* Co<sub>6</sub>GeSi (P4/mmm, No. 123), dilute Nb impurity: DFT-r2SCAN ΔV per Nb atom 10.0 Å^3